{"formula": "Sr2Pd", "sg": "I4/mcm", "case": "(100) surface, 3.7 Å film", "xc": "DFT-r2SCAN", "surface energy σ [J m-2]": 0.57}
{"formula": "Cu1 F6 Li1 Na1(11-20) surface", "sg": "P312", "case": "5.0 Å thick film", "xc": "r²SCAN+D3(BJ)-ATM", "remark": "doubtful: it includes the strain energy of another functional's geometry", "surface energy σ [J m-2]": 0.51}
{"formula": "Al2 Si2 Yb1(11-20) surface", "sg": "P-3m1", "case": "8.3 Å thick film", "xc": "DFT-r2SCAN", "surface energy σ [J m-2]": 1.13}
{"formula": "Mo1 Ti1(100) surface", "sg": "Pmmn", "case": "8.9 Å thick film", "xc": "DFT-HSE06", "remark": "doubtful: it includes the strain energy of another functional's geometry", "surface energy σ [J m-2]": 2.49}
{"formula": "In3 Mg1 Sr1(100) surface", "sg": "I-4m2", "case": "9.3 Å thick film", "xc": "optB86b-vdW", "remark": "doubtful: it includes the strain energy of another functional's geometry", "surface energy σ [J m-2]": 0.80}
{"formula": "Al1 Ga3 P2 Sb2(11-20) surface", "sg": "P3m1", "case": "8.2 Å thick film", "xc": "DFT-HSE06", "remark": "doubtful: it includes the strain energy of another functional's geometry", "surface energy σ [J m-2]": 0.43}
{"formula": "Al2 Ga2 Mg1(100) surface", "sg": "I4/mmm", "case": "8.2 Å thick film", "xc": "r²SCAN+SOC", "surface energy σ [J m-2]": 0.83}
{"formula": "Mg8Ag2In", "sg": "Imm2", "case": "(010) surface, 14.2 Å film", "xc": "DFT (LDA)", "remark": "doubtful: it includes the strain energy of another functional's geometry", "surface energy σ [J m-2]": 0.97}
{"formula": "Co1 Nb1 Ti2(110) surface", "sg": "P4/mmm", "case": "4.2 Å thick film", "xc": "PET-OMat-S (machine-learned potential)", "surface energy σ [J m-2]": 1.68}
{"formula": "Zr3CoNi2Al3", "sg": "P-62m", "case": "(10-10) surface, 5.9 Å film", "xc": "DFT-PBEsol", "surface energy σ [J m-2]": 2.31}
{"formula": "brookite (titania)", "case": "(010) surface, 13.8 Å thick film", "xc": "SevenNet-l3i5 (machine-learned potential)", "surface energy σ [J m-2]": 0.80, "experiment": "TiO2 (brookite, Pbca): mean surface energy 1 J/m² (calorimetry)"}
{"formula": "Ru1 Sc1 Ta2(010) surface", "sg": "Immm", "case": "9.0 Å thick film", "xc": "DFT (LDA)", "remark": "doubtful: it includes the strain energy of another functional's geometry", "surface energy σ [J m-2]": 2.31}